- rhombohedral perovskite lanthanum aluminum oxide, nitrogen–hydrogen defect pair (N_O–H_i), lowest-energy configuration for each charge state: HSE06 (remark: rough, as the host's stress is far from linear; the pair may not be bound; not checked against measurements) d(E_T − E_V)/dp, 0/-2 level 14 meV/GPa, rate of change with pressure of E_C − E_T for the (0/-2) level -23 meV/GPa
- α-quartz silicon dioxide, nitrogen–zirconium defect pair (N_O–Zr_Si), lowest-energy configuration for each charge state: DD-r2SCAN (remark: depends on the cell's size; not checked against measurements) d(E_T − E_V)/dp, +2/+1 level 62 meV/GPa, rate of change with pressure of E_C − E_T for the (+2/+1) level 67 meV/GPa